## FeNi5Ga2 (100) surface [No. 139], 7.3 Å film
HSE06 results
remark: doubtful: it includes the strain energy of another functional's geometry
surface energy: 1.62 J/m^2

## Sr2Pd3ZnAl4 [No. 115]
PET-OMat-S (machine-learned potential) results
atomic volume: 20.7 Å3/atom